Simulation summary

| Compound | System | Theory | Shortest bond length Rh-Rh [Å] | Longest bond length Rh-Rh [Å] | Shortest bond length Rh-C (to the adsorbate) [Å] | Longest bond length Rh-C (to the adsorbate) [Å] |
|---|---|---|---|---|---|---|
| pristine Rh(111) | surface Rh atom (bonded to 9 Rh, and to 2 C of the adsorbate; 0.2 Å above the adsorbate-free surface's top heavy atom; one of 2 alike) beside intact adsorbed pyrrole, adsorbed at a surface density of 1.01 × 10¹⁴ per cm² | r²SCAN+rVV10 | 2.67 | 2.82 | 2.11 | 2.16 |